compound	space group	theory	result
In3NiSc12	P4/mmm, #123	r²SCAN	mean Bader basin volume (Sc) 16.5 Å³; mean Bader basin volume (Ni) 32.4 Å³; mean Bader basin volume (In) 40.3 Å³
RuKF6	R-3m, #166	r²SCAN	quadrupole coupling size (Ru) 7.30 MHz; highest NQR line (Ru) 2.19 MHz; field gradient Vzz (F) 13.7 ×10²¹ V/m²; field gradient's asymmetry (F) 0.10
Mn6OF11	Cm, #8	HSE06	theoretical band gap 1.8 eV
IrNi6V	Amm2, #38	r²SCAN	site moments (V) -0.48 μB; site moments (Ir) 0.32 μB